Calculations on gaseous N2 (name: nitrogen) with G0W0@ωB97X-D3(BJ)//ωB97X-D3(BJ) (remark: not checked against measurements) yield an ionisation energy of occupied level 4, counted from the highest, degenerate levels grouped of 34.9 eV.
Calculations on gaseous B(OH) (name: hydroxoboron) with G0W0@ωB97X-D3(BJ)//ωB97X-D3(BJ) (remark: not checked against measurements) yield an ionisation energy of occupied level 4, counted from the highest, degenerate levels grouped of 21.4 eV and an ionisation energy of occupied level 5, counted from the highest, degenerate levels grouped of 34.1 eV.